rev-vdW-DF2 run on the reaction MoF6* + SiCl3* → MoF5* + SiCl3F* on Si-terminated hexagonal MoSi2(10-11) (remark: this method missed its lab check; the surface itself rearranges; only an estimate, as no saddle converged; further bonds break past the saddle) finished: ΔE‡ from the separately adsorbed reactants = 1.00 eV